Simulation summary

With LDA, we obtain for ScInGaAlO6 [R3, rhombohedral] (remark: doubtful: it includes the strain energy of another functional's geometry) an energy of mixing ΔE_mix (reference states: In2GaAlO6 and Sc2GaAlO6, both in space group R-3) of 7.953 meV per atom.